First-principles data

## Mg$_{3}$CdS$_{3}$Se (#25)
PBEsol results
hole mass (harmonic mean over directions): 0.554 m_e
shear modulus (Hill average): 17.05 GPa
Young's modulus (Hill average): 46.46 GPa
Poisson's ratio (Hill average): 0.362
longitudinal speed of sound in a polycrystal: 5.026 km/s